Computed values

Q: What does rev-vdW-DF2 give for the reaction SiF* → F* + Si* on Si/Ti-terminated C54-TiSi2(131) (axes a < b < c) (remark: this method missed its lab check; the saddle is mainly another motion than the bond's breaking)?
A: The intrinsic activation energy of the surface step, from the adsorbed reactant is 0.11 eV.

Task: estimate the LC-ωPBE-D3(BJ)/SMD//B3LYP-D4 result for the Si–N bond-breaking reaction between HF and Si(NH2)2F-NHSiH3 (silicon nitride in the cluster approximation) under aqueous conditions (3 additional explicit water molecules, 1 M etchant, associative mechanism) (remark: this method missed its lab check; the change with temperature is unreliable; probably overstates the barrier, as another protonated group would leave first; another path, with a much lower barrier, may be taken instead; ωB97M-V's Si-N barriers are far below those from measured etch rates).
Answer: log10 of the Eyring rate constant per bond (s⁻¹) at 80 °C and 1 M etchant 4.1

Q: What does rev-vdW-DF2 give for a parallel bilayer of PtS2 on H-MoTe2 in AbA BcA stacking (stacking notation starts at the bottom, capitals mark anions, common in-plane lattice imposed on the layers) (remark: not checked against measurements)?
A: The valence-band maximum (VBM) vs. vacuum above the slab is -5.585 eV and the CB edge position vs. top vacuum level is -4.777 eV.

Task: estimate the r²SCAN-D4//ωB97X-D3(BJ) result for an intermediate of the gas-phase insertion SiHCl3 + SiH2 → SiH3SiCl3 (singlet, with both the old and the new bonds) (remark: not checked against measurements).
Answer: relative enthalpy at 298 K (vs. separated reactants) -101.6 kJ mol⁻¹